Formula	Symmetry	System	Method	Remark	Result
monoclinic Ag2Au7Cu	Pm	-	HISS	-	density of states within about 0.4 eV of the Fermi level 0.201 states/eV per atom
Cs2PbF6	P-3m1	-	PET-MAD-S 1.6 (machine-learned potential)	-	formation energy -2.68 eV/atom
TiRh2Al	I4/mmm	(100) surface, 6.2 Å film	r²SCAN+rVV10	-	surface energy 2.63 J/m2
VPt3S2Se6	-	Bi(S) center (next to 3 Pt) in a sheet, 1 in 6	DFT (PBEsol)	-	computed gap between filled and empty levels 0.103 eV
hexagonal SnTe	P6_3/mmc	(10-10) surface plane, 11.2 Å film	mBEEF	-	density of states within about 0.2 eV of the Fermi level 0.194 states/eV per atom
monoclinic InGa2P2Sb	Cm	(0 1 0) surface plane, 4.1 Å film	PBEsol+D3	-	electron affinity 3.65 eV
tetragonal Mn2ZrGe2	I4/mmm	(1 0 0) surface plane, 5.6 Å film	HSE06 hybrid DFT	-	spin polarisation near the Fermi level -42.66 %; largest spin moment on one atom 4.195 μB
trigonal ScAgS2	P3m1	-	r2SCAN meta-GGA	-	bulk modulus 74 GPa
AlCl3	-	Sn(Al) center in a sheet, 1 in 8	DFT-LDA	-	net spin moment of the cell 1 μB; largest spin moment on one atom 0.383 μB
cubic ScRhCu4	F-43m	Sc(Cu)⁰ center, 24-atom cell, from the pure elements	r2SCAN meta-GGA	-	formation energy 0.08 eV
hexagonal Ni5Si3	P6_3/mcm	-	BEEF-vdW	-	density of states within about 0.4 eV of the Fermi level 0.370 states/eV per atom
tetragonal SnCdSe2	P4/mmm	Ga(Cd) center, 1 in 8	r2SCAN meta-GGA	-	lattice constant a 4.139 Å; lattice constant c 5.841 Å; mean distance from the doped site to its 6 nearest neighbours 3.027 Å; change in volume per atom -0.071 %
Hf2CN	R3m	neutral C vacancy, 28-atom cell, from the pure elements	DFT (PBEsol)	-	formation energy 1.96 eV
monoclinic Na5RuO4	C2/m	-	r2SCAN meta-GGA	-	net magnetic moment 0.30 μB/atom
monoclinic Zn3SSe2	Cc	(0 1 0) surface plane, 17.6 Å film	HSE06 hybrid DFT	-	ionization energy 6.39 eV
cubic KAg3ZrSe4	P-43m	Cd(Ag) center, 8.33% Cd	ωB97X	doubtful: the cells may be in different spin or electronic states, so their differences needn't come from the stated change	computed widest gap near the Fermi level 2.830 eV; computed gap between filled and empty levels 2.830 eV
tetragonal Mn4Pt4Ni5	I4/m	-	PBEsol+DMFT	not the ground state	largest lasting moment of a d shell in the paramagnet 3.728 μB; largest instantaneous moment of a d shell 3.861 μB
cubic MgAc2NiO6	Fm-3m	-	r2SCAN meta-GGA	-	lattice constant a 7.814 Å
hexagonal Sc2HfB6	P6/mmm	(10-10) surface plane, 4.7 Å film	r2SCAN meta-GGA	-	work function 4.08 eV
trigonal Ti6GaSn2	P31m	C(i)⁰ center, 27-atom cell, from the pure elements	DFT (PBEsol)	-	formation energy -0.52 eV
monoclinic NbW3Mo6	P2_1/m	(0 1 0) surface plane, 4.4 Å film	SevenNet-l3i5 (machine-learned potential)	-	surface energy 2.59 J/m2
orthorhombic Ca2SiS4	Fddd	Y(Ca) center, 1 in 8	HSE06 hybrid DFT	-	computed gap between filled and empty levels 0.000 eV
Nb3Ir	Pm-3n	As substituting for Ir, 1 in 8	r²SCAN+SOC	-	density of states within about 0.4 eV of the Fermi level 0.690 states/eV per atom
tetragonal ZrFe4Si2	P4_2/mnm	-	r2SCAN meta-GGA	doubtful	volume 13.3 Å³/atom